DFT results

CdTe (cadmium telluride) (space group R-3m, no. 166) | PET-OMAD-S+D3(BJ) (machine-learned potential) | elastic constant C44 23.93 GPa | Poisson's ratio (Hill average) 0.292; vs measured: CdTe (zincblende, F-43m): Poisson's ratio 0.41
LiNbIrIn (space group F-43m) | r²SCAN | elastic constant C44 98.87 GPa | Poisson's ratio (Hill average) 0.306 | longitudinal speed of sound in a polycrystal 5.006 km/s | transverse speed of sound in a polycrystal 2.648 km/s | elastic Debye temperature 350.8 K
Pt8Cu (space group I4/mmm) | GFN1-xTB (tight binding) | elastic constant C44 12.64 GPa | Poisson's ratio (Hill average) 0.458 | longitudinal speed of sound in a polycrystal 3.321 km/s | transverse speed of sound in a polycrystal 0.924 km/s | elastic Debye temperature 122.4 K
ZnFe5Mn2 (space group I4/mmm, no. 139) | MACE-MPA-0 (machine-learned potential) | elastic constant C44 113.8 GPa | Poisson's ratio (Hill average) 0.294 | longitudinal speed of sound in a polycrystal 5.366 km/s | transverse speed of sound in a polycrystal 2.897 km/s | elastic Debye temperature 425.7 K
Ni2PdIn2 (space group P3m1) | MACE-MPA-0 (machine-learned potential) | elastic constant C44 33.34 GPa | Poisson's ratio (Hill average) 0.351 | longitudinal speed of sound in a polycrystal 4.088 km/s | transverse speed of sound in a polycrystal 1.960 km/s | elastic Debye temperature 255.0 K
Ni7Nb (space group P-6m2, no. 187) | PET-OMat-S (machine-learned potential) | elastic constant C44 62.21 GPa | Poisson's ratio (Hill average) 0.334 | longitudinal speed of sound in a polycrystal 5.809 km/s | transverse speed of sound in a polycrystal 2.901 km/s | elastic Debye temperature 428.1 K
Pd9Co2Mg (space group I4/mmm, no. 139) | EAM (force field) | elastic constant C44 75.59 GPa | Poisson's ratio (Hill average) 0.383 | longitudinal speed of sound in a polycrystal 4.821 km/s | transverse speed of sound in a polycrystal 2.103 km/s | elastic Debye temperature 289.2 K
GaBaSiF (space group P4/nmm, no. 129) | PET-MAD-S 1.6 (machine-learned potential) | elastic constant C44 28.28 GPa | Poisson's ratio (Hill average) 0.308 | longitudinal speed of sound in a polycrystal 4.133 km/s | transverse speed of sound in a polycrystal 2.179 km/s | elastic Debye temperature 259.3 K